Computed values

According to r2SCAN, B$_\text{i}$ in GaAl$_{7}$N$_{8}$ [Cm] (ordered alloy) (remark: the spin is unsure; a lower state may be missing) has a B site-projected magnetic moment inside the PAW augmentation sphere, defect charge 0 of 0.18 μ_B.